Q: What does DD-PBE0 on HSE06 geometries give for a Be_Ga-O_As pair in zinc blende GaAs (F-43m) (charge -1, spin 1/2, about Cs symmetry, nucleus: As with 4 Ga at 2.44 to 2.46 Å, 2.46 Å from the atom with the most spin) (remark: this charge is never the stable one; the isotropic part lacks core polarization)?
A: The isotropic ⁷⁵As hyperfine coupling a is 81.5 MHz and the axial ⁷⁵As hyperfine coupling b (A∥ = a + 2b) is 17.7 MHz.